Calculated properties

Compound, Symmetry, Case, Functional, Remark, Principal ¹³C hyperfine value (smallest in size) [MHz], Principal ¹³C hyperfine value (middle in size) [MHz], Principal ¹³C hyperfine value (largest in size) [MHz], Core-polarization part of the isotropic ¹³C hyperfine coupling [MHz]
carbon (C), "Fd-3m, cubic", "Al_C–Sn_C, charge 0, spin 1/2, about Cs symmetry, nucleus: C with 4 C at 1.52 to 1.55 Å, 4.19 Å from the atom with the most spin", DFT-HSE06, -, 12.9, 13.3, 16.6, -0.50
4H-silicon carbide, "P63mc, hexagonal", "substitutional vanadium on the silicon site paired with a native carbon interstitial, 4H polytype, charge +1, spin 1, on the quasi-cubic site of Si, about C3v symmetry, nucleus: C with 3 Si at 1.85 to 1.86 Å and 1 V at 1.97 Å, 1.97 Å from the atom with the most spin, mean of 3 alike", DFT-HSE06, the ground state is unsure, 4.57, -6.00, -7.56, -3.17